Computed values

formula  system  method  remark  result
dried amorphous SiO2, with strained, exposed Si and 1.4 free OH per nm²  MoO2Cl2 adsorbed on a full inhibitor layer of (dimethylamino)trimethylsilane (bound by SiMe3(NMe2) → SiC3H9* + C2H6N*; 0.7 per nm²), 1.45 nm² cell, gas at 10 Pa  transition-state theory on r²SCAN+rVV10  not checked against measurements; one patch of a glass that a learned potential made; the slab has a lower form; with estimated vibrations  log10 of the equilibrium fractional coverage by the intact molecule, ignoring reactions (400 °C) -6.8
amorphous Si3N4 with 4.3 NH2 and 4.3 NH per nm²  HfCl4 adsorbed on a full inhibitor layer of 2,2,6,6-tetramethyl-3,5-heptanedione (enol) (bound by Hthd + NH2* → C11H19O2* + NH3; 1.7 per nm²), less one molecule per cell,, 1.16 nm² cell, gas at 10 Pa  transition-state theory on ωB97M-V//r²SCAN+rVV10  not checked against measurements; one patch of a glass that a learned potential made; the reference layer relaxed to a lower form; the slab has a lower form; with estimated vibrations  log10 of the equilibrium fractional coverage by the intact molecule, ignoring reactions (250 °C) 0.0